DFT results

* pair of bare W(110) and, as its reference, amorphous HfO2 with 6.7 OH/nm², initial uptake of tetrakis(dimethylamido)hafnium after the inhibitor iodoethane (100 Pa; a layer with a one-molecule gap in each cell wherever it stays), precursor at 10 Pa: transition-state theory on r2SCAN+rVV10 (no better than guessing on published processes) (remark: this method missed its lab check on sticking probabilities; first steps on ideal surfaces, not a film's selectivity; one patch of a glass that a learned potential made; this approach missed its lab check on selectivity; uptake on HfO2 may be too low; uptake on W(110) may be too high) lg of the substrate-to-substrate uptake rate ratio, W(110) divided by HfO2, T = 150 °C -5.9, lg of the substrate-to-substrate uptake rate ratio, W(110) divided by HfO2, T = 250 °C -6.6